Calculated properties

formula, space group, system, method, electron effective mass [m₀]
Hf4N2O5, "I4cm, No. 108", -, r2SCAN, 0.81
carbon dioxide-III, -, [100] axis strained uniaxially by -2.4%, r2SCAN-L, 0.74
In3AlP3As, "Cm, No. 8", "ε_biax = +2.4% in the (010) plane, all other strains zero", PBEsol, 0.05
TiSn3S7Se, "R3m, No. 160", -, LAK, 0.60